Computed values

According to PBEsol on r2SCAN+rVV10 geometries, a free-standing (001) film of 6 cation layers cut from polar orthorhombic (Pca21) Hf0.5Zr0.5O2 (polar axis c, Hf and Zr in alternate planes, 1×2 cell, with 2 × (OH⁻ added on the positive face and H⁺ added on the negative face), doped with 1 Be for Hf and 1 O vacancy per 53 Å² cell, dopants in the middle layers) (remark: not checked against measurements; the doped film is only metastable; includes a rearrangement of a face) has an energy of solution per Be ion, wurtzite BeO taken up, monoclinic HfO2 given off of 1.830 eV per Be.
According to one-shot HSE06 on r2SCAN+rVV10 orbitals and geometries, a free-standing (001) film of 6 cation layers cut from monoclinic (P21/c) HfO2 (2×1 cell, bare, doped with 1 Be for Hf and 1 O vacancy per 53 Å² cell, dopants in the outermost cation layer) (remark: not checked against measurements) has an energy of solution per Be ion, wurtzite BeO taken up, monoclinic HfO2 given off of 0.544 eV per Be.
According to PBEsol on r2SCAN+rVV10 geometries, a substrate-free film of 7 cation layers cut parallel to (0001) from a wurtzite-type ZnO crystal (P63mc) (2 × 2, OH⁻ and H⁺ adsorbed on the positive and negative faces respectively, 2 of each per cell, 1 Be for Zn per 36 Å² cell in the outermost cation layer on the positive side) (remark: not checked against measurements) has a solution energy (taking up wurtzite BeO and giving off wurtzite ZnO) of 0.537 eV per Be.
At the r2SCAN on r2SCAN+rVV10 geometries level, a vacuum-separated ZrO2 (101) slab containing 6 cation planes and constructed from the tetragonal structure (space group P42/nmc) (Be in the cation layer nearest the surface, 1 Be-for-Zr substitution and 1 missing O per 45 Å² cell, nothing adsorbed, axes of the 3.6 × 3.6 × 5.2 Å cell) (remark: not checked against measurements) shows an energy of solution per Be ion, wurtzite BeO taken up, monoclinic ZrO2 given off of 1.025 eV per Be and a ΔE_vac(doped) − ΔE_vac(undoped) with ΔE_vac taken as dopant-side face minus far face of -0.09 eV.